First-principles data

Compound; Symmetry; System; Functional; Remark; Result; measured
PtTeSe/ZrS2 heterobilayer; -; -; r²SCAN+rVV10 with HSE06 band edges; -; conduction-band edge of PtTeSe above that of ZrS2 0.416 eV; -
Mo2Ni3P; P63/mmc, hexagonal; -; r2SCAN; -; "crystallographic density D_x 9.34 g cm⁻³; decomposition energy ΔE_d (compound minus competing phases) -9 meV atom⁻¹; cohesive energy E_c 5.09 eV per atom; density of states at the Fermi level 0.49 per eV per atom"; density = 9.15 g/cm³ (MgZn2 type, X-ray density, X-ray diffraction)
P63/mmc Co(10-11) on P63mc AlN(10-10); -; -; r²SCAN+rVV10; this method failed a lab check: work of separation; interfacial work of separation 2.54 J m⁻²; -
rutile RuO2(100)/tetragonal HfO2(100) stack; -; -; r²SCAN+rVV10; -; "shortest distance across the interface 1.81 Å; interface dipole Δ 0.961 eV"; -
P63/mmc Cr2AlC(0001) on F-43m ZnS(111)A; -; -; r²SCAN+rVV10 with HSE06 band edges; this method failed a lab check: a barrier's change between two metals on one substrate; "n-type Schottky barrier height 0.763 eV; p-type Schottky barrier height 2.64 eV"; -
cubic LaS(100)/orthorhombic CrB(010) stack; -; -; r²SCAN+rVV10; -; "interfacial work of separation 2.24 J m⁻²; shortest distance across the interface 2.83 Å"; -
rock-salt InTe(100)/hexagonal AlN(10-10) stack; -; -; r²SCAN+rVV10; -; "shortest distance across the interface 2.22 Å; interface dipole Δ 0.229 eV"; -
Fm-3m CaF2(111) on Fm-3m MgSe(100); -; -; r²SCAN+rVV10; -; "interfacial work of separation 0.384 J m⁻²; shortest distance across the interface 1.97 Å; interface dipole Δ -1.18 eV"; -
tetragonal TiH2(101)/orthorhombic MgGeN2(010) stack, fit 3; -; -; r²SCAN+rVV10; this method failed a lab check: work of separation; interfacial work of separation 1.85 J m⁻²; -
Ce(001) on CaO(001) (rock salt structure); -; -; r²SCAN+rVV10; -; equilibrium interfacial distance d_0 2.73 Å; -
cubic SrCl2(111)/rhombohedral Fe2O3(0001) interface; -; -; r²SCAN+rVV10 with HSE06 band edges; -; "valence-band edge of SrCl2 above that of Fe2O3 -0.0289 eV; conduction-band edge of SrCl2 above that of Fe2O3 3.18 eV"; -
tetragonal MgF2(100)/cubic BaSnO3(100) interface; -; -; r²SCAN+rVV10 with HSE06 band edges; -; "valence-band edge of MgF2 above that of BaSnO3 -3.26 eV; conduction-band edge of MgF2 above that of BaSnO3 3.79 eV"; -
hexagonal ZnO(0001)A/hexagonal MoS2(0001) stack; -; -; r²SCAN+rVV10; -; "interfacial work of separation 0.615 J m⁻²; shortest distance across the interface 2.58 Å; interface dipole Δ 0.298 eV"; -
Hf6BeGe2; P-62m; partner: sapphire(0001); r²SCAN+rVV10; -; "work of adhesion to sapphire(0001) (r2SCAN+rVV10) 2.22 J m⁻²; r2SCAN+rVV10 ratio of work of adhesion on sapphire(0001) to work of cohesion 0.49"; -
Cu2Mg3S4; R-3m, rhombohedral; -; r2SCAN; -; net magnetic moment μ 0.0 Bohr magnetons per atom; -
cubic ScS(100)/cubic Pd3Sn(100) stack; -; -; r²SCAN+rVV10; -; "interfacial work of separation 2.31 J m⁻²; shortest distance across the interface 2.54 Å; work function of ScS minus that of Pd3Sn -2.23 eV"; -